| formula | symmetry | system | functional | remark | result |
|---|---|---|---|---|---|
| pristine α-Al2O3(0001) | - | surface Al atom (bonded to 3 O, and to Si of the adsorbate; 0.5 Å above the adsorbate-free surface's top heavy atom) beside intact adsorbed SiH2, coverage 0.73 per nm² | HSE06 ΔSCF on r2SCAN+rVV10 geometries | its lab check passed, but had no case like this; at best metastable, as a reacted form is lower | aluminum 2p3/2 core-electron binding energy shift (ΔCEBE) from the same level in the substrate -0.34 eV |
| 1T-hafnium disulfide | P-3m1 | point defect Ti_Hf | DD-RSH-CAM | less sure for a partly filled d or f shell; this method missed its lab check | (0/1-) CTL above the VBM 1.39 eV; (0/1-) CTL below the CBM 0.68 eV |
| one Sb atom on free-standing monolayer 1H-MoTe2 with one Mo vacancy | - | - | r2SCAN+rVV10 | not checked against measurements; a trap on the path costs more to leave; leaving the opening costs more | through-sheet diffusion barrier from where the atom lands 0.97 eV |
| borosilicate glass with a 4:15 molar ratio of boron to silicon (model composition Si30B8O72) | - | reaction Si-O + HCl → Si-Cl + H-O of one molecule with one Si-O bond, at one 1.63 Å bond picked for a low product, with the attacked Si bonded to 4 O, and the leaving O to 1 B and 1 Si at an angle of 137° to the bond, at the transition state | r2SCAN+rVV10 | the glass is a bond-switching model | distance between the attacked Si and the leaving O 1.80 Å; Si–Cl_mol distance at the attacked Si 2.75 Å; distance between the Cl of the molecule and the transferred H 1.57 Å; leaving O–transferred H separation 1.14 Å |
| amorphous mixed oxide of indium, gallium and zinc in the atomic proportions 2:3:1 | - | O atom (bonded to 2 In, 1 Ga and 1 Zn at 1.88 to 2.23 Å), defect-free, quenched sample 5 | r2SCAN with semicore states | such values missed their lab check; a learned potential made the glass | ¹⁷O quadrupole coupling constant (C_Q) 4.53 MHz |
| gaseous AlH(OH) | - | name: hydrido(hydroxo)aluminium | G0W0@ωB97X-D3(BJ)//ωB97X-D3(BJ) | not checked against measurements | binding energy of occupied level 7, counted from the highest, with levels of like energy grouped 17.5 eV; binding energy of occupied level 8, counted from the highest, with levels of like energy grouped 30.6 eV |
| the reaction Al(N(CH3)2)I2* → AlI2* + N(CH3)2* on Al/Cu-terminated θ-CuAl2(101) | - | - | harmonic transition-state theory on RPBE//rev-vdW-DF2 | - | log10 of the forward rate constant in s⁻¹ at 200 °C 8.1; log10 of the forward rate constant in s⁻¹ at 300 °C 9.0; log10 of the forward rate constant in s⁻¹ at 400 °C 9.7; log10 of the reverse reaction rate per site in s⁻¹ at unit coverages and 300 °C 10.3; log10 of the probability of reaction per surface impingement from the gas at 300 °C -1.8 |
| Si in place of one N atom 2.1 Å below the TiN(100) surface | - | - | rev-vdW-DF2 | - | Si height above the topmost atoms of the clean surface -1.96 Å; off-site displacement of Si 0.18 Å; shortest d(Si–Ti) 2.25 Å; Bader charge on Si -0.91 e; largest host-lattice atomic displacement u_max 0.46 Å |